DFT results

LaZrPd₆ (P4/mmm), +1.5% strain along the [100] axis, no transverse cell relaxation
functional: HSE06
density of states within about 0.2 eV of the Fermi level: 0.162 states/eV per atom